{"formula": "Na2TlInI4", "sg": "Imma", "xc": "r²SCAN", "hole mass (harmonic mean over directions) [m_e]": 1.327}
{"formula": "Ta3Nb4", "sg": "R3m", "case": "on the lattice of Ta3Mo4", "xc": "r²SCAN", "density of states within about 0.2 eV of the Fermi level [states/eV per atom]": 1.262}